Computed values

[PBEsol] Cr3N2 (space group R-3c), neutral chromium-site vacancy (V_Cr), 40-atom simulation cell (remark: doubtful): density of states within about 0.4 eV of the Fermi energy = 0.943 states/eV per atom, spin polarization around the Fermi energy = 0.72 %, total spin moment per cell = 1.564 Bohr magnetons, largest atomic spin magnetic moment = 0.682 Bohr magnetons
[r2SCAN+rVV10] Ni3Ti4 (space group R-3), titanium-site hafnium (Hf_Ti) (site 1 of 3), 1 in every 16 substituted: density of states within about 0.4 eV of the Fermi energy = 1.181 states/eV per atom